formula & symmetry & method & volume [Å³/atom] \\
\hline
tetragonal AuBr₆CuK₂ & No. 139 & r2SCAN meta-GGA & 31 \\